First-principles data

We ran rev-vdW-DF2 with HSE06 band edges on a manganese atom occupying a lead lattice site in tetragonal TiPbO3 (space group P4mm) (with the pure elements as reservoirs) (remark: not checked against measurements) and found that its ΔHf (EF = E_VBM + Eg/2) is -0.15 eV and its thermodynamically stable charge state at EF = E_VBM + Eg/2 is 1 e.
We ran r2SCAN with HSE06 band edges on a nickel interstitial defect in cubic CeO2 (with the pure elements as reservoirs) (remark: a lower state may be missing; not checked against measurements) and found that its ΔHf (EF = E_VBM + Eg/2) is 1.18 eV and its thermodynamically stable charge state at EF = E_VBM + Eg/2 is 2 e.
We ran HSE06 on an indium atom occupying an aluminum lattice site in ordered Ga0.75Al0.25P (space group P-43m) (an ordered alloy, with the pure elements as reservoirs) (remark: not checked against measurements) and found that its ΔHf (EF = E_VBM + Eg/2) is 1.01 eV, its thermodynamically stable charge state at EF = E_VBM + Eg/2 is 0.00 e and its formation energy E_f of the defect with charge 0 for a Fermi level at the top of the valence band is 1.01 eV.
When a zinc atom occupying an aluminum lattice site in ordered In0.25Al0.75P (space group P-43m) (an ordered alloy, with the pure elements as reservoirs) is calculated with r2SCAN with HSE06 band edges (remark: not checked against measurements), the ΔHf (EF = E_VBM + Eg/2) is 1.05 eV and the thermodynamically stable charge state at EF = E_VBM + Eg/2 is -1 e.
We ran HSE06 on a silicon atom occupying a tellurium lattice site in rhombohedral Bi2Te3 (on the 6c site with 3 Bi + 2 Te neighbours at a mean 3.36 Å, with the pure elements as reservoirs) (remark: not checked against measurements) and found that its ΔHf (EF = E_VBM + Eg/2) is 2.43 eV, its thermodynamically stable charge state at EF = E_VBM + Eg/2 is -2 e, its formation energy E_f of the defect with charge +4 for a Fermi level at the top of the valence band is 1.02 eV, its formation energy E_f of the defect with charge 0 for a Fermi level at the top of the valence band is 2.43 eV and its formation energy E_f of the defect with charge -2 for a Fermi level at the top of the valence band is 3.29 eV.
When a chlorine atom occupying an antimony lattice site in ordered AlSb0.75As0.25 (space group P-43m) (an ordered alloy, with the pure elements as reservoirs) is calculated with HSE06 (remark: not checked against measurements), the ΔHf (EF = E_VBM + Eg/2) is 0.72 eV, the thermodynamically stable charge state at EF = E_VBM + Eg/2 is 0.00 e, the formation energy E_f of the defect with charge +2 for a Fermi level at the top of the valence band is -0.70 eV and the formation energy E_f of the defect with charge 0 for a Fermi level at the top of the valence band is 0.72 eV.
We ran HSE06 on a cadmium atom occupying a titanium lattice site in tetragonal TiBaO3 (with the pure elements as reservoirs) (remark: the perfect host is probably unstable at 0 K; a hybrid suits this metal reservoir poorly; not checked against measurements) and found that its ΔHf (EF = E_VBM + Eg/2) is 7.53 eV, its thermodynamically stable charge state at EF = E_VBM + Eg/2 is -2 e, its formation energy E_f of the defect with charge 0 for a Fermi level at the top of the valence band is 9.77 eV and its formation energy E_f of the defect with charge -2 for a Fermi level at the top of the valence band is 10.88 eV.
We ran r2SCAN with HSE06 band edges on a cobalt interstitial defect in zircon-type ZrSiO4 (in the growth that favours it most, with chemical potentials relative to the elements of 0 eV for Co) (remark: a lower state may be missing; not checked against measurements) and found that its ΔHf (EF = E_VBM + Eg/2) is 2.57 eV.
When a calcium atom occupying a zirconium lattice site in ordered Hf0.5Zr0.5O2 (space group P21) (an ordered alloy, with the pure elements as reservoirs) is calculated with HSE06 (remark: a hybrid suits this metal reservoir poorly; not checked against measurements), the ΔHf (EF = E_VBM + Eg/2) is 3.23 eV, the thermodynamically stable charge state at EF = E_VBM + Eg/2 is -2 e, the formation energy E_f of the defect with charge 0 for a Fermi level at the top of the valence band is 6.76 eV and the formation energy E_f of the defect with charge -2 for a Fermi level at the top of the valence band is 8.97 eV.
We ran rev-vdW-DF2 with HSE06 band edges on a gadolinium atom occupying a niobium lattice site in ferroelectric NbLiO3 (space group R3c) (with the pure elements as reservoirs) (remark: the guest's 4f shell is frozen; not checked against measurements) and found that its ΔHf (EF = E_VBM + Eg/2) is 1.56 eV and its thermodynamically stable charge state at EF = E_VBM + Eg/2 is -2 e.
We ran rev-vdW-DF2 with HSE06 band edges on a gadolinium atom occupying a gallium lattice site in ordered Ga0.5Al0.5Sb (space group P-4m2) (an ordered alloy, with the pure elements as reservoirs) (remark: the guest's 4f shell is frozen; not checked against measurements) and found that its ΔHf (EF = E_VBM + Eg/2) is 0.23 eV and its thermodynamically stable charge state at EF = E_VBM + Eg/2 is 0.00 e.
We ran HSE06 on a lithium atom occupying an aluminum lattice site in ordered Ga0.875Al0.125As (space group F-43m) (an ordered alloy, with the pure elements as reservoirs) (remark: not checked against measurements) and found that its ΔHf (EF = E_VBM + Eg/2) is 1.29 eV, its thermodynamically stable charge state at EF = E_VBM + Eg/2 is -2 e, its formation energy E_f of the defect with charge -1 for a Fermi level at the top of the valence band is 2.43 eV and its formation energy E_f of the defect with charge -2 for a Fermi level at the top of the valence band is 2.78 eV.
We ran rev-vdW-DF2 with HSE06 band edges on Cd on Ge's site in Ge4Se3S (space group P-1) (an ordered alloy, on the 2i site with 1 S + 2 Se neighbours at a mean 2.53 Å, with the pure elements as reservoirs) (remark: not checked against measurements) and found that its ΔHf (EF = E_VBM + Eg/2) is 0.02 eV and its thermodynamically stable charge state at EF = E_VBM + Eg/2 is 0.00 e.
When B on Mg's site in MgZn3Se4 (space group P-43m) (an ordered alloy, with the pure elements as reservoirs) is calculated with r2SCAN with HSE06 band edges (remark: not checked against measurements), the ΔHf (EF = E_VBM + Eg/2) is 3.63 eV and the thermodynamically stable charge state at EF = E_VBM + Eg/2 is 1 e.
When a titanium atom occupying an antimony lattice site in BiSbTe3 (space group P2/m) (an ordered alloy, with the pure elements as reservoirs) is calculated with rev-vdW-DF2 with HSE06 band edges (remark: an unsure finite-size correction; not checked against measurements), the ΔHf (EF = E_VBM + Eg/2) is -1.08 eV and the thermodynamically stable charge state at EF = E_VBM + Eg/2 is 1 e.
When interstitial Si in rock-salt PbSe (space group Fm-3m) (with the pure elements as reservoirs) is calculated with HSE06 (remark: a lower state may be missing; not checked against measurements), the ΔHf (EF = E_VBM + Eg/2) is 1.66 eV, the thermodynamically stable charge state at EF = E_VBM + Eg/2 is 4 e, the formation energy E_f of the defect with charge +4 for a Fermi level at the top of the valence band is 0.22 eV and the formation energy E_f of the defect with charge +2 for a Fermi level at the top of the valence band is 1.18 eV.